Computed values

WMo2ReS8, two-dimensional (2D) nanosheet, uniaxial strain of -1% parallel to the shortest primitive vector; r²SCAN; theoretical energy gap: 0.00 eV
Ni2In (space group #63); PET-OMat-S (machine-learned potential); θD from the mean sound velocity: 294.1 K
Hf4B2GeZn (space group #187); HSE; atomic volume: 17.5 Å³ per atom
BaAgCrTe3 (space group #11), spin-paired calculation; GGA-PBEsol; energy relative to the FM-initialized state: 1222 meV per Cr atom
HfZrI4Cl2 (space group #5); LDA; atomic volume: 32.2 Å³ per atom
NbCo4Ge3 (space group I4/mmm); GGA-PBEsol; atomic volume: 12.2 Å³ per atom
spinel magnesium indium selenide; rev-vdW-DF2; formation enthalpy: -0.71 eV/atom
HfZrVS6 (space group #156), [11-20]–[1-100] shear strain: +4.5%; rev-vdW-DF2; magnetic moment per atom: 0.11 Bohr magnetons per atom
CrN (chromium nitride) (space group #194), [1-100] axis strained uniaxially by -3%; GGA-PBEsol; theoretical energy gap: 0.00 eV
Mg2Cd4Se2S3Te (space group Cm); HSE; atomic volume: 27.3 Å³ per atom
CsTcF6 (space group R-3m); PET-MAD-S 1.6 (machine-learned potential); atomic volume: 18.0 Å³ per atom
SrPdSb3 (space group #107); PET-OMat-S (machine-learned potential); VRH shear modulus G: 13.34 GPa; Hill-averaged Young's modulus: 37.20 GPa; stiffness matrix element C11: 84.02 GPa; stiffness matrix element C12: 49.77 GPa; stiffness matrix element C13: 44.39 GPa; stiffness matrix element C33: 82.27 GPa
HgV2O6 (space group Amm2); r²SCAN; CBM effective mass: 1.11 m_e
Cu2HgTiS4 (space group I-42m), +0.75% uniaxial strain along [100]; SevenNet-l3i5 (machine-learned potential); atomic volume: 20.7 Å³ per atom
ordered In0.5Al1.5O3 (space group #12); GGA-PBEsol; lowest q = 0 optical phonon frequency ν_opt (minus sign if imaginary): 125.2 cm-1; ⟨ε∞⟩: 3.466; directionally averaged long-wavelength refractive index: 1.862
NbWMoS6 (space group P3m1); HSE06+D3(BJ); stiffness matrix element C33: 81.37 GPa; stiffness matrix element C44: 29.44 GPa; Poisson's ratio νH in the Hill approximation: 0.206